{"formula": "V₂O₃F", "sg": "Pc", "xc": "r²SCAN+U", "lead of parallel spins over the best other order [meV per magnetic atom]": 15.2}
{"formula": "GdAl₃C₃", "sg": "P6₃/mmc", "xc": "DFT (r2SCAN)", "bulk modulus [GPa]": 164}
{"formula": "Te₄O₁₁F₂", "sg": "C2", "xc": "DFT (r2SCAN)", "shear modulus [GPa]": 93, "Young's modulus [GPa]": 221}
{"formula": "IrSi₃P₃", "sg": "Cm", "xc": "DFT (PBE)", "volume [Å³/atom]": 16.9}
{"formula": "La₂FeGaN₄", "sg": "C2", "xc": "r²SCAN+rVV10", "net moment [μB/atom]": 0.00}
{"formula": "InF", "sg": "P4/nmm", "xc": "r²SCAN+rVV10", "volume [Å³/atom]": 18.4}
{"formula": "Nb₄Co₇Ga₄", "sg": "I4̄2m", "xc": "DFT (r2SCAN)", "volume [Å³/atom]": 13.4}
{"formula": "Ti₅ZnGa₂", "sg": "I4/mcm", "xc": "DFT (r2SCAN)", "energy of formation [eV/atom]": -0.40}
{"formula": "CuAsF₆", "sg": "R3̄m", "xc": "hybrid DFT (HSE06)", "calculated band gap [eV]": 3.20}
{"formula": "Hf₂ZrO₆", "sg": "P6̄2m", "xc": "DFT (r2SCAN)", "energy of formation [eV/atom]": -3.63}
{"formula": "CsBaCl₃", "sg": "P4/nmm", "xc": "hybrid DFT (HSE06)", "calculated band gap [eV]": 6.50}
{"formula": "LiSbS₂", "sg": "Pnma", "xc": "DFT (r2SCAN)", "energy of formation [eV/atom]": -0.79}
{"formula": "ZnNi5O8", "sg": "P1", "xc": "r²SCAN+U", "largest atomic moment [μB]": 1.69, "magnetisation [T]": 0.17, "size of the spin polarisation at Fermi level [%]": 100, "lead of parallel spins over the best other order [meV per magnetic atom]": -17}
{"formula": "Li₃SrReN₃", "sg": "R3̄", "xc": "DFT (r2SCAN)", "net moment [μB/atom]": 0.00}
{"formula": "LiHoS₂", "sg": "R3̄m", "xc": "DFT (PBE)", "energy of formation [eV/atom]": -1.87}
{"formula": "KSc₂InS₄", "sg": "P2/m", "xc": "hybrid DFT (HSE06)", "calculated least direct gap [eV]": 1.62}